rev-vdW-DF2 run on cyclo[CH(SiH)CHCHCHCH] adsorbed on Si-terminated HfSi(210) (axes b < c < a) finished: d_min(Si_ads-Si_surf) = 2.34 Å, shortest interfacial Si–Hf bond, adsorbate Si to surface Hf = 2.62 Å, shortest interfacial H–Hf bond, adsorbate H to surface Hf = 2.17 Å, shortest interfacial C–Hf bond, adsorbate C to surface Hf = 2.80 Å, internal Si-H bond length of the adsorbate = 1.62 Å, internal Si-C bond length of the adsorbate = 1.98 Å
rev-vdW-DF2 run on SiH on Si-precovered (14.8 nm⁻²), Si-terminated Mo3Si(110), 1.35 nm² cell (remark: an adsorbed state may be short-lived; the layer has a lower arrangement that the search missed) finished: d_min(Si_ads-Si_surf) = 2.39 Å, internal Si-H bond length of the adsorbate = 1.51 Å
rev-vdW-DF2 run on SiH2Cl adsorbed on Ni/Si-terminated NiSi(111) precovered with 1.3 iPr-amd per nm², 1.54 nm² cell, iPr-amd: N,N'-diisopropylacetamidinate finished: d_min(Si_ads-Si_surf) = 2.35 Å, internal Si-H bond length of the adsorbate = 1.50 Å, internal Si-Cl bond length of the adsorbate = 2.11 Å
rev-vdW-DF2 run on SiH3 on Ru/Si-terminated RuSi(110) (CsCl type) with 8.2 Si/nm² precoverage, 0.97 nm² cell (remark: a pose with a barely broken bond is lower; an adsorbed state may be short-lived) finished: d_min(Si_ads-Si_surf) = 2.35 Å, longest Si–H bond in the adsorbed species = 1.50 Å